gaseous C6H6, name: benzene by binary-encounter-Bethe (BEB) theory on G0W0 levels//ωB97X-D3(BJ) (remark: not checked against measurements) -> Maxwell-averaged electron ionisation rate coefficient ⟨σv⟩ at T_e = 2 eV 4.6e-16 m³/s, Maxwell-averaged electron ionisation rate coefficient ⟨σv⟩ at T_e = 3 eV 3.4e-15 m³/s, Maxwell-averaged electron ionisation rate coefficient ⟨σv⟩ at T_e = 5 eV 2e-14 m³/s, Maxwell-averaged electron ionisation rate coefficient ⟨σv⟩ at T_e = 10 eV 1e-13 m³/s
amorphous ternary oxide containing indium and zinc in a mole ratio of 1 to 5, Zn atom (bonded to 4 O; 3.66 Å from the defect) at an O vacancy (charge +2; the missing O was bonded to 2 In and 2 Zn; nearest metals In at 2.4 Å, In at 2.5 Å, Zn at 2.6 Å, Zn at 2.6 Å and Zn at 3.4 Å) by r2SCAN (remark: not checked against measurements; a learned potential made the glass; without the cell's charged background, about 0.2 eV higher per unit of positive charge; with the core hole its sign may differ) -> initial-state ΔBE(Zn 1s) vs. the Zn mean in the defect-free film -0.17 eV, initial-state zinc 1s core-electron binding energy minus that of the same atom without the defect 0.02 eV
α-cristobalite SiO2(101) with 4.9 single silanols per nm², band of the torsion of OH bonded to Si (one mode per cell) at the reacting site after the step O-HfBr3* + NH3 → O-HfBr2(NH2)* + HBr (earlier: HfBr4 binds at O-H and loses Br as HBr), 1.6 nm² cell by HSE06-D3(BJ) (remark: such values missed their lab check in r2SCAN+rVV10; the product may have lower forms) -> harmonic vibrational frequency 858 cm⁻¹
Cu (Fm-3m), cleavage through a sheet of Ga on Cu sites in the (100) plane, 3.92 Ga per nm² or 1 per 4 primitive cells of the plane, neutral cell, cut between atomic planes 1.79 Å apart, with Ga in the crystal before cleaving by r2SCAN (remark: estimated from the stress that remains) -> out-of-plane expansion at the sheet 0.09 Å
wurtzite ZnO (P63mc), Ga on Zn's site next to N on O's site, in its lowest form at each charge by HSEsol (remark: not checked against measurements) -> donor level (+/0) above E_v 0.50 eV, dε(+1/0)/dP, referenced to the VBM -14 meV/GPa, linear pressure coefficient of E_CBM − ε(+1/0) 29 meV/GPa
cubic BAs, antisite As on the B sublattice, spin state with total moment 0 μB for defect charge +2 and 1 μB for defect charge +1 by HSE06 -> double donor level (2+/+) above E_v 0.84 eV, double donor level (2+/+) below E_c 0.99 eV
cubic Au (Fm-3m, No. 225), [100] tensile deformation with full transverse and shear relaxation by r2SCAN (remark: past the first instability in r2SCAN) -> lowest normal-mode frequency of a small supercell at tensile strain ε = 7.5% (centre-of-mass translations omitted, negative for an unstable mode) 0.91 THz
amorphous phase of In-Ga-Zn-O with 1:3:2 cation stoichiometry, H on metal at an O vacancy holding one H (charge +1) by r2SCAN (remark: such values missed their lab check, which had only other elements; a learned potential made the glass; some sites include a lasting rearrangement of the glass) -> unsigned quadrupolar coupling C_Q of the ²H nucleus, average of 24 sites 0.063 MHz, smallest ²H NMR quadrupolar coupling magnitude C_Q in a set of 24 sites 0.032 MHz, magnitude of the ²H NQCC C_Q, highest of 24 sites 0.089 MHz, ²H C_Q magnitude std. dev. (1σ, 24 sites) 0.015 MHz, average of abs(C_Q) for hydrogen-2 over the 6 sites where it is bound to 2 Ga 0.071 MHz, mean absolute value of C_Q(H-2) over the 6 sites bonded to 1 Ga plus 1 Zn 0.076 MHz
hydroxylated anatase TiO2(001), with 4.7 terminal OH per nm², Zr atom (in Cl3Zr; bonded to 3 Cl, and to 2 O of the surface) of the adsorbed product of the step O-H* + ZrCl4 → O-ZrCl3* + HCl, coverage 0.78 per nm² by r2SCAN ΔSCF on r2SCAN+rVV10 geometries (remark: its lab check passed, but had no case like this; the real surface's full reconstruction is left out; its calibration, in a metal, may not carry over; the product may have lower forms; less sure for a transition metal in a compound) -> BE(Zr 3d5/2) relative to E_vac of the surface prior to adsorption (single-line experimental calibration) 187.66 eV
Si on C's site near the interface of nitrided SiO2 on the polar faces of 4H-SiC, 3.1 Å into the 4H-SiC from interface 2, the C face, (000-1), of 4H-SiC against nitrided SiO2, at a site bonded to 4 Si by TASK (remark: one site in one model; includes a wider rearrangement of the stack; not converged with the cell's size; a broken-symmetry spin state; the same calculation in HSE06 missed its lab check) -> effective electron correlation energy, U_eff, of the defect in charge state +3 0.09 eV, effective electron correlation energy, U_eff, of the defect in charge state +2 -0.28 eV
V_O–2F complex near the o-Hf0.5Zr0.5O2(100)/a-Al2O3 interface, d_int = 0.0 Å (in a-Al2O3, from interface #1) by TASK (remark: one site in one model; a metastable level in HSE06; the glass itself may hold the carrier; includes a wider rearrangement of the stack; involves a charge at which the stack's own anions bond to each other; the same calculation in HSE06 missed its lab check) -> ε(+2/+1) − E_VBM (orthorhombic Hf0.5Zr0.5O2) 0.66 eV
bare (111)-oriented bixbyite In2O3 surface, etch step CCl4(g) → CCl3 (near the surface, with no covalent bond to it) + Cl (on 2 In), where the CCl3 is held as a cation (CCl4 breaking its C-Cl bond), 1.78 nm² supercell by r2SCAN+rVV10 -> HOMO level of the slab before the etch step (E_vac = 0) -6.52 eV, LUMO level of the slab before the etch step (E_vac = 0) -5.13 eV, difference in outward supercell dipole between the transition state and the starting surface (TS minus surface) 0.88 e Å
amorphous ternary oxide containing gallium and zinc in a mole ratio of 1 to 5, O atom (neighbours Ga at 1.89 Å (which has 4 O), Zn at 1.92 Å (3 O), Zn at 2.15 Å (4 O), Zn at 2.25 Å (5 O)), defect-free quenched configuration #3, spectral broadening 1 eV, measured ZnO peak used as the energy calibration standard by r2SCAN with a full core hole (remark: such values missed their lab check; a learned potential made the glass) -> O K-edge onset energy (σ = 0.25 Mb) 532.17 eV, center of gravity of the O K-edge absorption from 528 to 548 eV 538.20 eV, E_peak of the O K-edge absorption (single peak) 534.0 eV
cubic GaAs, C on the As site neighboring Sn on the Ga site, charge 0, atom: C with 3 Ga at 2.06 Å and 1 Sn at 2.21 Å, part of the defect by HSE06 ΔSCF on r2SCAN geometries (remark: such values missed their lab check; one k-point can split like atoms by about 0.3 eV) -> C 1s XPS chemical shift vs. C on the As site (q = -1) 0.53 eV
gas-phase ligand exchange Hf(N(CH3)2)3Cp + Al(CH3)3 → Hf(N(CH3)2)2(CH3)Cp + Al(N(CH3)2)(CH3)2 by PW6B95-D3(BJ)//ωB97X-D3(BJ) (remark: not checked against measurements; the saddle lies below the separated products; part of the path wasn't followed, so the barrier may be higher) -> ΔH‡(298 K) from separated reactants on the singlet surface -28.2 kJ/mol
amorphous phase of LaAlO3, reaction Al-O + CH3OH → Al-OCH3 + H-O of one molecule with one Al-O bond, at a single typical bond 1.81 Å long, where the attacked aluminum has 4 Al–O bonds and the leaving oxygen has 2 O–Al and 2 O–La bonds, the reacting one at 94°, 97° and 158° to the others by PBE0-D3(BJ) on r2SCAN+rVV10 geometries (remark: barely checked against measurements; a learned potential made the glass; other bonds change too; probably about 0.2 eV too low, to judge by coupled cluster on molecules; the search is unsure in glasses with a metal; the attacked bond doesn't fully break) -> transition state energy E_TS (referenced to the free gas and pristine glass) 2.66 eV